DFT results

Q: What does DFT-PBEsol give for SiGe [Imm2] (-0.5% biaxial strain in the (001) plane)?
A: The longest distance from Si to its first shell of neighbours is 2.421 Å and the strain normal to the (001) plane is 0.362 %.